Calculated properties

According to DFT-PBEsol, Cs4 F10 Ti1 V1 (C2/m) has a V/N of 20 Å^3/atom.

According to r2SCAN+D3(BJ), Al2 As5 In4 N1 (P3m1) has a V/N of 24 Å^3/atom.

According to rev-vdW-DF2, S4 Te4 V3 W1 (P-6m2) has a V/N of 21 Å^3/atom.

At the r2SCAN+rVV10 level, InAlS2 (C2/m) shows a V/N of 25 Å^3/atom.